6-cation-layer free-standing (0001) slab of hexagonal wurtzite AlN (P63mc), 2×2 surface unit cell, area 33 Å², 4 F⁻ added to the positively charged face and an equal number of H⁺ to the negatively charged face / r2SCAN on r2SCAN+rVV10 geometries (remark: not checked against measurements; unsure, as the film's gap is nearly or fully closed in r2SCAN+rVV10; includes the effect of the field from its faces' net charge) / excess energy per surface area (mean of both faces, relative to the crystal and free HF at 0 K) 0.076 J/m² / energy relative to the bulk wurtzite (P63mc) phase and free HF at 0 K 13.2 meV per cation / energy change from the bare film (per pair of charges put on the faces, taking up HF, negative if favorable) -3.905 eV
freestanding (101)-oriented HfO2 thin film 8 cation layers thick, cut from the ferroelectric orthorhombic Pca2_1 phase, polar c axis, bare surfaces / one-shot HSE06 on r2SCAN+rVV10 orbitals and geometries (remark: not checked against measurements; includes the effect of the field from its faces' net charge; it may have no barrier to the lower form; only metastable) / excess energy per surface area (mean of both faces, relative to the crystal) 1.931 J/m² / energy relative to the bulk monoclinic (P21/c) phase 620.2 meV per cation
substrate-free Hf0.5Zr0.5O2 film 6 cation layers thick, cut parallel to the (001) plane of the monoclinic P21/c crystal, alternating Hf/Zr planes, optimized in-plane lattice constants, areas from the as-cut cell, no adsorbates / LDA on r2SCAN+rVV10 geometries (remark: not checked against measurements; the film left that phase as it relaxed, and what it became depends on the search) / excess energy per surface area (mean of both faces, relative to the crystal) 1.369 J/m² / energy relative to the bulk monoclinic (P21/c) phase 379.1 meV per cation / magnitude of the difference between its faces' vacuum levels 0.00 eV
slab model of the tetragonal ZrO2 (100) surface (P42/nmc, free-standing, 8 cation layers), hkl for a 3.6 × 3.6 × 5.2 Å cell, ε_biax = -1.5%, bare / r2SCAN on r2SCAN+rVV10 geometries (remark: not checked against measurements; the film left that phase as it relaxed, and what it became depends on the search) / excess energy per surface area (mean of both faces, relative to the equally strained crystal) 1.317 J/m² / energy relative to the bulk monoclinic (P21/c) phase without strain 473.9 meV per cation / magnitude of the difference between its faces' vacuum levels 0.00 eV